Calculated properties

CaZn3O4 [Cm], F at the O position, site 2a at 0.57 0 0.25 | HSE06 hybrid DFT | charge-state transition level (+1/0) referenced to the VBM 2.98 eV | charge-state transition level (+1/0) under the CBM 0.04 eV
alpha-cristobalite GeO2, Cr at the Ge position | r2SCAN with HSE06 band edges | no. of unpaired electrons for defect charge +2 0.00 | no. of unpaired electrons for defect charge +1 1 | no. of unpaired electrons for defect charge 0 2 | no. of unpaired electrons for defect charge -1 3
zircon-type LuVO4, F at the O position, in the growth that favours it most | r2SCAN with HSE06 band edges (remark: further charges may be stable) | defect formation energy E^f for a mid-gap Fermi level -0.02 eV
CuGeAsS [R3m], N at the S position, in the growth that favours it most | r2SCAN with HSE06 band edges | formation energy at the VBM for charge state 0 2.53 eV | formation energy at the VBM for charge state -1 2.60 eV